DFT results

Task: estimate the LDA result for NiMn2TiO6 (space group R3, rhombohedral) (remark: doubtful: it includes the strain energy of another functional's geometry).
Answer: E_f -2.28 eV atom⁻¹

Task: estimate the SevenNet-0 (machine-learned potential) result for ZnTi2O4 (space group Cmcm).
Answer: E_f -2.45 eV atom⁻¹

Task: estimate the LAK result for RuPtP (space group F-43m, cubic) (remark: doubtful: it includes the strain energy of another functional's geometry).
Answer: E_f -0.55 eV atom⁻¹

Task: estimate the HSE06 result for LaZr2Pb (space group Cmcm).
Answer: E_f -0.45 eV atom⁻¹